Calculated properties

Compound & Case & Functional & Remark & Nuclear quadrupole coupling constant C_Q of ⁶⁷Zn [MHz] & EFG asymmetry parameter η \\
\hline
low-density non-crystalline InGaZnO$_{4}$ (mass density 4.75 g/cm³) & Zn atom (bonded to 4 O; 3.51 Å from the defect) at interstitial H (charge -1; as H on metal; nearest metals In at 1.8 Å, Ga at 2.7 Å, Zn at 2.8 Å, Ga at 3.1 Å and In at 3.3 Å) & r²SCAN & such values missed their lab check; a learned potential made the glass; usually not the lowest form at this charge; the sign means little, as η is near 1 & 30.3 & 0.93 \\